Computed values

[derived from the RPA on the spins' coupling (on r2SCAN+U's orbitals)] Fe(AsF6)2F in Pnma, orthorhombic: energy gain of the best antiparallel spin arrangement over parallel alignment in the random phase approximation = 28 meV per magnetic atom
[derived from the RPA on the spins' coupling (on r2SCAN+U's orbitals)] CoCrF7 in P1, triclinic: energy gain of the best antiparallel spin arrangement over parallel alignment in the random phase approximation = 47 meV per magnetic atom
[derived from the RPA on the spins' coupling (on r2SCAN+U's orbitals)] Mg5V3O8 in Amm2: energy gain of the best antiparallel spin arrangement over parallel alignment in the random phase approximation = 198 meV per magnetic atom
[derived from the RPA on the spins' coupling (on r2SCAN+U's orbitals)] V2SiO4 in Imma, orthorhombic: energy gain of the best antiparallel spin arrangement over parallel alignment in the random phase approximation = 244 meV per magnetic atom
[derived from the RPA on the spins' coupling (on r2SCAN+U's orbitals)] FeCl2F in Immm, orthorhombic: energy gain of the best antiparallel spin arrangement over parallel alignment in the random phase approximation = 80 meV per magnetic atom
[derived from the RPA on the spins' coupling (on r2SCAN+U's orbitals)] LaMnAsTe in Pmmn, orthorhombic: energy gain of the best antiparallel spin arrangement over parallel alignment in the random phase approximation = 248 meV per magnetic atom
[derived from the RPA on the spins' coupling (on r2SCAN+U's orbitals)] SrMnO3 in P63/mmc: energy gain of the best antiparallel spin arrangement over parallel alignment in the random phase approximation = 121 meV per magnetic atom
[derived from the RPA on the spins' coupling (on r2SCAN+U's orbitals)] Ni2Fe6O9(TeO3)2 in R32: energy gain of the best antiparallel spin arrangement over parallel alignment in the random phase approximation = 188 meV per magnetic atom
[derived from the RPA on the spins' coupling (on r2SCAN+U's orbitals)] Fe3O3(OH)3·H2O in P21, monoclinic: energy gain of the best antiparallel spin arrangement over parallel alignment in the random phase approximation = 168 meV per magnetic atom
[derived from the RPA on the spins' coupling (on r2SCAN+U's orbitals)] Cs2Ag2PaTe4 in C222, orthorhombic (remark: too small to rank the orders): energy gain of the best antiparallel spin arrangement over parallel alignment in the random phase approximation = 0.0 meV per magnetic atom
[derived from the RPA on the spins' coupling (on r2SCAN+U's orbitals)] Cs2NiFeO4 in P-1, triclinic: energy gain of the best antiparallel spin arrangement over parallel alignment in the random phase approximation = 369 meV per magnetic atom
[derived from the RPA on the spins' coupling (on r2SCAN+U's orbitals)] potassium ferrite (KFeO2) in Cc, monoclinic: energy gain of the best antiparallel spin arrangement over parallel alignment in the random phase approximation = 318 meV per magnetic atom
[derived from the RPA on the spins' coupling (on r2SCAN+U's orbitals)] Mg3Mo2O6 in C2/m, monoclinic: energy gain of the best antiparallel spin arrangement over parallel alignment in the random phase approximation = 448 meV per magnetic atom
[derived from the RPA on the spins' coupling (on r2SCAN+U's orbitals)] manganese selenide (MnSe) in P4/nmm, tetragonal: energy gain of the best antiparallel spin arrangement over parallel alignment in the random phase approximation = 298 meV per magnetic atom